With DFT (PBEsol), we obtain for a (0001) slab of lanthanum (around 15 angstroms thick, outermost lanthanum swapped out for calcium) a mean density of states in a window of roughly ±0.2 eV centred on E_F of 2.285 states/eV per atom.
With DFT (PBEsol), we obtain for IrRh2 (space group I41/amd) a formation energy per atom of -0.01 eV/atom.
Calculations on a neutral H interstitial in Ca6AuAg (space group I4/mmm) (32-atom cell, from the pure elements) with DFT (PBEsol) (remark: doubtful: it relaxed to a cell whose proportions differ from the given one's by over 8%) yield a ΔE_f of -0.73 eV.
With DFT (PBEsol), we obtain for the La2RuSi(11-20) surface (space group R3m) (d_slab = 8.4 Å) a mean density of states in a window of roughly ±0.2 eV centred on E_F of 1.078 states/eV per atom.
Calculations on Ru2IrSi3 (space group P4/mmm) with DFT-LDA yield a mean density of states in a window of roughly ±0.2 eV centred on E_F of 0.514 states/eV per atom.
Calculations on the BaSrRhO3(100) surface (space group C2/m) (d_slab = 6.5 Å) with DFT (r2SCAN) yield a work function of 2.23 eV.
With DFT (r2SCAN), we obtain for Ag4ZnIn2 (space group C2/m) a shortest interatomic distance of 2.664 Å.
With rVV10, we obtain for a neutral Hf antisite on the Zr site (site 2 of 4) in HfZr4Se7Te3 (space group P3m1) (relative to the pure elements, supercell of 45 atoms) a ΔE_f of 0.19 eV.